Calculated properties

| compound | case | functional | remark | result |
|---|---|---|---|---|
| NH decomposition (NH* → H* + N*) over Mo(110) already covered by 7.1 NH per nm² | slab cell with a surface area of 1.12 nm² | optB88-vdW//rev-vdW-DF2 | the same calculation in rev-vdW-DF2 missed its lab check on clean surfaces' barriers; the layer has a lower arrangement that the search missed; the layer rearranges into a higher form than its reference, and a lower one may exist; the search may have missed a lower arrangement of the layer | reverse barrier referenced to the products adsorbed separately 1.50 eV; change in apparent activation energy relative to the clean surface, both measured from the gas phase 0.47 eV |
| reaction NH3* + F* → NH2* + HF* on Rh(111) precovered with 6.0 N per nm² | slab cell with a surface area of 1.01 nm² | optB88-vdW//rev-vdW-DF2 | the same calculation in rev-vdW-DF2 missed its lab check on clean surfaces' barriers; the layer rearranges into a lower form than its reference; the layer has a lower arrangement that the search missed | reverse barrier referenced to the products adsorbed separately 0.41 eV |
| reaction HF* → F* + H* on Si-terminated tetragonal MoSi2(112) precovered with 14.5 F per nm² | slab cell with a surface area of 1.24 nm² | RPBE//rev-vdW-DF2 | the surface itself rearranges; the layer has a lower arrangement that the search missed; the layer rearranges into a higher form than its reference, and a lower one may exist; may include a further rebuilding of the surface | reverse barrier referenced to the products adsorbed separately 1.83 eV |
| the reaction H2* → 2 H* on Ru(0001) precovered with 1.9 dmpd per nm² | 1.59 nm² cell, dmpd: 2,4-dimethylpentadienyl | RPBE//rev-vdW-DF2 | - | reverse barrier referenced to the products adsorbed separately 0.65 eV; apparent activation barrier, referenced to the gas-phase reactant 0.03 eV |